First-principles data

[rVV10] AuH4CoO4 (P-1), sheet, 1 layer (remark: doubtful: the cells may differ in a second way, such as a distortion that only some of them made, so their differences needn't come from the stated change): E_f = -0.8 eV atom⁻¹
[PBE+D3(BJ)] 1T-hafnium diselenide, two-dimensional (2D) nanosheet, 4 layers: ⟨d_NN⟩ = 2.668 Å, z_max − z_min of the atomic positions = 21.42 Å, mean interlayer spacing ⟨d⟩ = 6.083 Å
[r2SCAN+D3(BJ)] rhombohedral antimony selenide, two-dimensional (2D) nanosheet, 1 layer: cleavage energy E_cl = 0.3 J/m2
[PET-OMAD-S (machine-learned potential)] Sc4InAl3N8 (P2/m): Hill-averaged shear modulus G_H = 149.9 GPa, VRH-averaged elastic modulus E = 359.5 GPa
[WC] (112̄0)-oriented In₃NPSb surface (P3m1, trigonal), 4.0 Å film: VBM depth below vacuum = 5.0 eV
[DFT-PBE] Mo2As2O (R-3m), (0001) surface, 18.9 Å film (remark: doubtful: it includes the strain energy of another functional's geometry): surface formation energy = 0.5 J/m2
[DFT-PBEsol] (010)-oriented ordered TiSi₀.₅Ge₀.₅ surface (Cmmm, orthorhombic), 4.3 Å film: surface formation energy = 1.1 J/m2
[DFT-PBEsol] (001)-oriented diiron arsenide surface (P4/nmm, tetragonal), 17.3 Å film: magnetic moment = 1.1 μ_B/atom